Formula, Symmetry, Case, Theory, Result
CoPtZrHf, "F-43m, No. 216", -, DFT (r2SCAN), density of states within about 0.2 eV of the Fermi energy 0.887 states/eV per atom; avg. Fermi velocity v_F 3.341 10⁵ m/s; degree of spin polarisation around E_F -14.49 %; Voigt–Reuss–Hill shear modulus 46.39 GPa; VRH-averaged elastic modulus E 127.1 GPa; elastic stiffness coefficient c11 207.1 GPa
Al3Te2, "R-3m, No. 166", -, DFT (r2SCAN), ρ 4.602 g/cc; nearest-neighbor distance averaged over all atoms 2.878 Å; lattice parameter a 4.036 Å; lattice constant c 25.79 Å; average nearest-neighbor distance at the 6-coordinate Te site 2.914 Å
AlIn5P6, "Pm, No. 6", "ε_biax = +2.25% in the (010) plane, all other strains zero", hybrid DFT (HSE06), effective mass of electrons 0.09 m₀
Na4AlGaF10, C2/m, -, DFT (PBEsol), cell volume per atom 12.9 Å^3/atom